First-principles data

Calculations on Y(Cu) (q = 0) in YPt2Cu intermetallic (P4/mmm) (calculated in a cell of 32 atoms) with r²SCAN (remark: doubtful) yield a DOS within ~0.4 eV of E_F of 0.249 states/eV per atom.
Calculations on P(Sb) in gold antimonide Au3Sb2 (Ibam) (12.5% P doping) with rev-vdW-DF2 yield a DOS within ~0.4 eV of E_F of 0.409 states/eV per atom.